Computed values

Task: estimate the SG4 result for InGeP (space group P3m1) (-1.5% biaxial strain in the (0001) plane).
Answer: cell volume per atom 23.9 Å³/atom

Q: What does SOGGA give for Au4Ca5Mg (space group P4/mmm, No. 123) (-2.4% uniaxial strain parallel to [001])?
A: The cell volume per atom is 23.8 Å³/atom.